DFT results

tetragonal HfPt8 (I4/mmm, #139) / HISS / DOS within ~0.2 eV of EF 0.675 states/eV per atom
triclinic MoOBr4 (P1, #1) / PBEsol+DMFT / largest local d moment surviving at long times in the paramagnet 0.000 Bohr magnetons / largest instantaneous d-shell moment m_inst 1.687 Bohr magnetons